DFT results

Within r2SCAN meta-GGA, Si-site Ge (Ge<sub>Si</sub>) in Ti<sub>6</sub>GaSi (titanium gallium silicide) in P-6m2, #187 (1 of 6 replaced) is found to have an a-axis lattice constant of 5.661 Å, a lattice constant c of 4.566 Å, an average distance from the dopant site to its 12 nearest neighbors of 2.824 Å and a relative change in volume per atom of 0.278 %.

Sn-site Co (Co<sub>Sn</sub>) in 2H-SnS<sub>2</sub> in P-3m1, #164 (1 of 9 replaced) was studied in r2SCAN+rVV10, where its a-axis lattice constant equals 3.644 Å, its lattice constant c equals 5.697 Å, its average distance from the dopant site to its 6 nearest neighbors equals 2.307 Å and its relative change in volume per atom equals -5.344 %.

Within r2SCAN+rVV10, Nb<sub>3</sub>MoS<sub>7</sub>Se in R3m, #160 is found to have an a-axis lattice constant of 3.317 Å and a lattice constant c of 73.36 Å.

Pt-site Co (Co<sub>Pt</sub>) in intermetallic Zr<sub>4</sub>PtCu in P4/mmm, #123 (1 of 4 replaced) was studied in r2SCAN meta-GGA, where its a-axis lattice constant equals 3.278 Å, its lattice constant c equals 10.93 Å, its average distance from the dopant site to its 8 nearest neighbors equals 2.849 Å and its relative change in volume per atom equals -0.761 %.